{"formula": "Sn-doped Si₃Ge (P-4m2, 1.04% of Si sites substituted, 3.8×10²⁰ cm⁻³)", "case": "ordered alloy, periodic array of neutral dopants, site beside 2 Si and 2 Ge, at the undoped r2SCAN lattice, site symmetry mm2, no spin-orbit coupling", "xc": "HSE06 on r²SCAN geometries", "remark": "not checked against measurements", "theoretical EC − EV of the undoped host [eV]": 0.905}
{"formula": "alpha-cristobalite SiO₂ (101) surface carrying 4.9 × 10¹⁴ single silanols/cm²", "case": "band of the Hf-C stretch of CH bonded to two C and Hf (mixed with the skeletal bend at CH bonded to two C and Hf; 2 modes per cell) at the reacting site after the step O-H* + HfCp2Me2 → O-Hf(C5H5)2Me* + CH4, 1.6 nm² cell", "xc": "r²SCAN+rVV10", "remark": "such values missed their lab check in r2SCAN+rVV10; the product may have lower forms; less sure, as it couples to atoms that were held", "harmonic freq. (intensity-weighted avg.) [cm^-1]": 302, "ω_harm (D in place of H) [cm^-1]": 279}
{"formula": "an O vacancy near the interface of Al2O3 on Al0.25Ga0.75N(0001)", "case": "1.7 Å into the amorphous Al2O3 from interface 2, the N face, (000-1), of Al0.25Ga0.75N against Al2O3, total charge +1, reaction: H in the O vacancy → the vacancy + H on a nearby anion", "xc": "r²SCAN + transition-state theory with a kT/h prefactor", "remark": "one path at one site in one model; a higher saddle may be missing; the products have a lower arrangement; not checked against measurements", "log10 of the reverse-reaction rate per second with zero-point vibrational energy correction, 125 °C": 3.8, "log10 of the reverse-reaction rate per second with zero-point vibrational energy correction, 400 °C": 7.7}
{"formula": "bulk MnCl₂ crystal", "sg": "R-3m", "case": "etch reaction MnCl2(s) + 2 C2H6(g) → Mn(C2H5)2(g) + 2 HCl(g)", "xc": "ωB97M-V//r²SCAN+rVV10", "remark": "only r2SCAN+rVV10 has a lab check's verdict", "overall reaction energy, normalized per atom removed [eV]": 7.14}
{"formula": "beta-Ga2O3", "sg": "C2/m", "case": "Be on Ga's site next to a vacancy of Ga, charge -1, spin 1/2, on the Ga site with 4 O at a mean 1.84 Å and the Ga site with 6 O at a mean 2.00 Å, about C1 symmetry, nucleus: Ga with 5 O at 1.87 to 1.99 Å, part of the defect, 3.3 Å from the atom with the most spin", "xc": "HSE06", "remark": "this charge is never the stable one; the ground state is unsure; the sign means little, as η is near 1", "CQ(⁶⁹Ga) [MHz]": 30.8, "ηQ": 0.95}
{"formula": "a single P adatom on Al(110)", "xc": "PBEsol", "remark": "the same calculation in r2SCAN+rVV10 missed its lab check on barriers", "activation energy for adatom hopping along the easiest direction [eV]": 0.743}
{"formula": "gaseous BMe2(NEt2)", "case": "name: (diethylamino)dimethylborane", "xc": "binary-encounter-Bethe (BEB) theory on G0W0 levels//ωB97X-D3(BJ)", "remark": "this method missed its lab check", "maximum total electron-impact ionization cross section [Å²]": 22.7}
{"formula": "wurtzite GaN", "sg": "P63mc", "case": "O on N's site next to a vacancy of N, net spin 0 μB at charge +2 and 1 μB at charge +1, in a metastable form at charge +2", "xc": "DD-r²SCAN", "remark": "the pair isn't bound at some charges; from an extrapolated curve; such barriers missed their lab check, and real ones can be far lower", "classical electron capture barrier at charge +2 from the configuration coordinate diagram [eV]": 0.04}
{"formula": "wurtzite AlN with Mg on 8.33% of the cation sites and Zr on 8.33% of the cation sites", "case": "(0001) film at 0% biaxial strain, one quasi-random Al40Mg4Zr4N48 cell, uniform polarization reversal through the layered hexagonal structure", "xc": "r²SCAN+rVV10", "volume per cation site at the transition state [Å3]": 19.59, "c/a ratio at the transition state": 1.415, "theoretical band gap Eg (at the transition state) [eV]": 1.99}
{"formula": "non-crystalline In–Ga–Zn oxide with [In]:[Ga]:[Zn] = 1:2:1", "case": "O atom (bonded to 1 In and 2 Ga; to 2 In and 2 Ga without the defect; 3.35 Å from the defect) at an O vacancy (charge +2; the missing O was bonded to 1 In and 2 Ga; nearest metals Ga at 2.1 Å, Ga at 2.3 Å, In at 3.2 Å, In at 3.4 Å and Ga at 3.5 Å)", "xc": "r²SCAN", "remark": "such values missed their lab check; a learned potential made the glass; the structure isn't a minimum in HSE06; includes a lasting rearrangement of the glass", "electric quadrupole coupling constant C_Q of the O-17 nucleus [MHz]": 4.83, "asymmetry parameter η of the electric field gradient tensor": 0.85}
{"formula": "interstitial hydrogen in amorphous indium gallium magnesium oxide (In:Ga:Mg = 1:1:1)", "case": "154-atom sample no. 5", "xc": "HSE06", "remark": "a learned potential made the glass; not checked against measurements; the RPA puts such levels lower in energy", "+1/-1 charge-state transition level measured downward from the CBM (each charge at its preferred site, non-hydride configurations excluded at -1) [eV]": -0.82, "EC − ε(+1/-1) with each charge state at its lowest-energy site [eV]": -0.48}
{"formula": "LuPdGe", "sg": "Imm2", "case": "r2SCAN structure, axes a < c < b", "xc": "PBEsol", "specific Sharvin conductance, (001) plane [×10¹⁵ S/m²]": 0.209, "specific Sharvin conductance, (100) plane [×10¹⁵ S/m²]": 0.404, "specific Sharvin conductance, (010) plane [×10¹⁵ S/m²]": 0.204, "specific Sharvin conductance, (110) plane [×10¹⁵ S/m²]": 0.399, "specific Sharvin conductance, (101) plane [×10¹⁵ S/m²]": 0.368, "specific Sharvin conductance, (011) plane [×10¹⁵ S/m²]": 0.209}
{"formula": "amorphous In-Ga-Zn oxide (In:Ga:Zn = 1:4:1)", "case": "O atom (bonded to 3 Ga at 1.82 to 1.97 Å), defect-free, quenched sample 5", "xc": "HSE06 on r²SCAN geometries", "remark": "such values missed their lab check; a learned potential made the glass", "electric quadrupole coupling constant C_Q of the O-17 nucleus [MHz]": 5.90}
{"formula": "solid Pd(C8H11O2)2 (C8H11O2 has SMILES CC(=O)C1=C([O-])CCCC1)", "case": "molecular crystal, space group Pbca, 4 formula units per primitive cell", "xc": "PBE0-D4//rev-vdW-DF2", "remark": "the same calculation in rev-vdW-DF2 missed its lab check on differences between like compounds", "enthalpy change on sublimation at 298 K [kJ/mol]": 146.6}
{"formula": "hydroxylated α-Al₂O₃(0001) with 15.3 bridging OH/nm²", "case": "reaction O-H* + VOCl3 → O-VOCl2* + HCl (first ligand exchange), 1.37 nm² cell", "xc": "rev-vdW-DF2//r²SCAN+rVV10", "remark": "r2SCAN+rVV10 missed its lab check on barriers; a higher saddle may lie on the way; the saddle covers only a later part of the step", "Ea from the start of the path [eV]": 0.29, "ΔETS with reactants at infinite separation as reference [eV]": -0.58}
{"formula": "Si", "case": "(Sb_Si–Se_Si) defect complex, charge 0, spin 1/2, about C3v symmetry, nucleus: Si with 4 Si at 2.35 to 2.36 Å, 3.86 Å from the atom with the most spin, mean of 3 alike", "xc": "HSE06", "remark": "probably depends on the cell's size", "Voronoi atomic spin population ρ [electrons]": 0.011, "spin-up minus spin-down s occupation in the atom's PAW sphere [electrons]": 0.002, "integrated p spin density inside the atomic PAW sphere [electrons]": 0.001}
{"formula": "V_N–2H complex near the Al₂O₃/GaN(0001) interface", "case": "0.9 Å into the GaN from interface 2, the N face, (000-1), of GaN against Al2O3", "xc": "HSE06", "remark": "one site in one model; the passivant doesn't stay bonded at the defect; the defect moves or rebonds away from this site; this method missed its lab check", "isotropic 27Al hyperfine splitting constant of the atom bearing the most spin density, in the +4 charge state [MHz]": 801.4}
{"formula": "AlN", "case": "(Hf_Al–Hf_Al) defect complex, charge +1, spin 1/2, about Cs symmetry, nucleus: Al with 4 N at 1.88 to 1.89 Å, 3.19 Å from the atom with the most spin, mean of 2 alike", "xc": "HSE06", "remark": "the isotropic part lacks core polarization", "smallest-magnitude principal component of A(²⁷Al) [MHz]": 13.0, "²⁷Al principal hyperfine constant Aii (middle in magnitude) [MHz]": 13.2, "principal ²⁷Al hyperfine coupling of largest magnitude [MHz]": 15.6}
{"formula": "amorphous Ni₅₀Ta₅₀ with one added Ga atom", "case": "relaxed from the largest voids, mean over sites", "xc": "r²SCAN", "remark": "a learned potential made the glass", "Bader effective charge of Ga at its stable site, positive for electron loss [e]": -0.36, "atomic volume of Ga at its relaxed site from Bader analysis [Å3]": 14.5, "μ(Ga) at the equilibrium site [μ_B]": 0, "equilibrium distance between Ga and the closest atom [Å]": 2.35}
{"formula": "HCHO* → CH₂* + O* on Mo(110) already carrying 1.8 × 10¹⁴ CH₂CHCHCH₂/cm²", "case": "1.12 nm² cell", "xc": "RPBE//rev-vdW-DF2", "remark": "the layer has a lower arrangement that the search missed; any barrier to entering the layer is left out", "Ea,app (from the gas-phase reactant) [eV]": -1.09}
{"formula": "diamond (C)", "case": "Hg_C, charge +1, spin 3/2, about Td symmetry, nucleus: C with 4 C at 1.52 to 1.54 Å, 3.66 Å from the atom with the most spin, mean of 12 alike", "xc": "r²SCAN on HSE06 geometries", "Voronoi atomic spin population ρ [electrons]": 0.011}
{"formula": "gallium zinc oxide (amorphous, 2 Ga per 1 Zn)", "case": "O vacancy with one H 3.0 Å away (charge 0; as H on metal; the missing O was bonded to 2 Ga and 2 Zn; the metals nearest to the vacant site are Ga at 1.9 Å, Zn at 2.1 Å, Ga at 2.1 Å, Zn at 3.2 Å and Ga at 3.2 Å)", "xc": "LAK on r²SCAN geometries", "remark": "not checked against measurements; a learned potential made the glass; this form is never the stable one in HSE06", "rms width of the whole ESR spectrum from In, Ga and H hyperfine coupling [mT]": 95.6, "standard deviation σ of the entire In, Ga and H hyperfine pattern in ESR after removing the nucleus with the largest contribution [mT]": 3.1, "fractional spin participation ratio in a supercell of approximately 170 atoms": 0.035}
{"formula": "surface obtained by adding 11.2 N atoms per nm² to bare Cu(110)", "case": "recoil ejection of N from the surface, kick along the outward normal to the N atom, which has 4 N-Cu bonds to the surface and is outermost, 0.72 nm² cell at 0 K", "xc": "RPBE on r²SCAN geometries", "remark": "the same calculation in r2SCAN missed its lab check on differences between elements' cohesive energies", "energy to remove a neutral N atom to infinity without relaxation [eV]": 4.95}
{"formula": "non-crystalline HfO₂ layer over a non-crystalline SiO₂ underlayer", "case": "Si atom (bonded to 1 H at 1.45 Å and 3 O at 1.63 to 1.64 Å; bonded to the added H; 0.2 Å into the amorphous SiO2 from the interface) at interstitial H (charge -1; 0.4 Å into the amorphous SiO2 from the interface) in a stack", "xc": "PBEsol ΔSCF on HSE06 geometries", "remark": "atoms' shifts narrowly missed their lab check; one small model of the interface; includes a wider rearrangement of the stack; the frozen core made Si's shifts 12% too large in test molecules", "EB(Si 2p, with defect) − EB(Si 2p, same atom without defect) [eV]": -0.86, "ΔEB^initial(Si 2p) vs. the same atom without the defect [eV]": -0.88, "final-state term of ΔEB(Si 2p) relative to the same atom in the defect-free model [eV]": 0.02}
{"formula": "orthorhombic Hf₀.₅Zr₀.₅O₂ capacitor with TiN(111) electrodes", "case": "O atom (bonded to 3 Ti at 2.06 to 2.54 Å and 2 Hf at 2.17 to 2.27 Å; 2.6 Å from the defect's centre; 1.5 Å outside the electrode's outer plane that the polarization points away from) at interstitial H (1.8 Å into the orthorhombic Hf0.5Zr0.5O2 from the electrode's outer plane that the polarization points away from) in a stack", "xc": "r²SCAN ΔSCF", "remark": "atoms' shifts narrowly missed their lab check; one small model of the interface; the stack's own moments are left out; the oxide's binding energies are probably too high", "O 1s XPS peak position in binding energy (EF = 0, calibrated to one measured peak) [eV]": 531.19}
{"formula": "rhombohedral perovskite LaAlO₃", "case": "Va_Al, net spin 3 μB at charge +2 and 2 μB at charge +1", "xc": "HSE06", "remark": "the same atoms are lower as another defect; the spin is unsure; from an extrapolated curve; such values missed their lab check", "E(q = +2, Req of q = +1) − E(q = +2, Req of q = +2) [eV]": 1.05, "HR factor, q = +2, starting at the q = +1 geometry": 34}
{"formula": "perovskite BaZrO3 with 1 Zn for Ba in 8 formula units", "case": "stress-free, space group P1, pseudocubic axes a ≤ b ≤ c", "xc": "PBEsol", "remark": "not checked against measurements; the cell is polar, so this may be a frozen ferroelectric's response; includes local shifts around the defects", "point-charge polarization with formal ionic charges [μC cm⁻²]": 16.5}
{"formula": "loss of one H atom from adsorbed SiH₂F₂ to the Ir(100) surface, leaving SiHF₂* and H*", "xc": "harmonic transition-state theory on r²SCAN+rVV10//rev-vdW-DF2", "remark": "the same calculation in rev-vdW-DF2 missed its lab check on barriers; it probably has a faster way to split; no saddle, as the path falls straight to the products; a reactant or product has no intact minimum", "log10 of the reverse reaction rate per site in s⁻¹ at unit coverages and 300 °C": -4.9}
{"formula": "InSb (110) surface, otherwise clean", "case": "reaction AsH2C(CH3)3(g) + CH3* → AsHC(CH3)3* + CH4(g) (exchange with a surface group; the molecule's H atom bonds to the surface group's C atom, and the rest of the molecule stays on the surface) at a surface In atom, a neighbouring Sb bears H, 1.80 nm² cell", "xc": "HSE06-D3(BJ)//r²SCAN+rVV10", "remark": "not checked against measurements", "activation energy from the adsorbed state [eV]": 1.17, "ΔETS with reactants at infinite separation as reference [eV]": -0.01, "Eb,rev referenced to the adsorbed products [eV]": 1.43}
{"formula": "structurally distorted (100)-oriented cubic TaN with a bare surface", "case": "surface Ta atom (bonded to 5 N, and to S of the adsorbate; 0.6 Å below the adsorbate-free surface's top heavy atom) beside intact adsorbed BuSH, coverage 0.65 per nm²", "xc": "r²SCAN on r²SCAN+rVV10 geometries", "remark": "the thin slab distorts; the surface is metastable, as it has a lower form", "ground-state QTAIM charge of Ta [e]": 1.82, "q_Bader(Ta) with the core hole (hole charge included) [e]": 1.32}
{"formula": "8-formula-unit perovskite SrZrO₃ cell containing 2 In in place of Zr and 1 vacant O site", "case": "lowest arrangement found, stress-free, space group Pm, pseudocubic axes a ≤ b ≤ c", "xc": "PBEsol", "remark": "not checked against measurements; includes local shifts around the defects", "average polar shift of Zr in the a direction [Å]": 0.000, "mean polar off-centring of zirconium along the b axis [Å]": 0.022, "mean Zr polar displacement along the c axis [Å]": 0.025, "point-charge polarization with formal ionic charges [μC cm⁻²]": 2.9}
{"formula": "Ta", "sg": "Im-3m", "case": "K on Ta's site", "xc": "PBEsol on r²SCAN geometries", "remark": "not checked against measurements; may not be converged with the cell's size", "K defect formation energy (reference: elemental bulk K) [eV]": 6.18}